tetragonal dimagnesium cobalt pentahydride (Mg$_{2}$CoH$_{5}$) [I4mm, #107], gap: HSE06, wavelength: 589, thickness: 500
functional: r²SCAN with independent particles and HSE06's gap, where absorption reaches 1 per μm
remark: by direct transitions alone, 1.62 eV above the indirect gap
photon energy at which absorption reaches 1 per μm: 2.65 eV

hexagonal germanium(II) iodide (GeI$_{2}$) [P6$_{3}$mc, #186]
functional: r²SCAN+D4
density: 4.98 g/cm³
energy above competing phases: -26 meV/atom

RhPSe [Pca21]
functional: r2SCAN
energy of formation: -0.76 eV per atom

hexagonal V$_{3}$O$_{2}$N$_{2}$H [P$\bar{6}$m2, #187]
functional: PBE
net moment: 0.00 μB per atom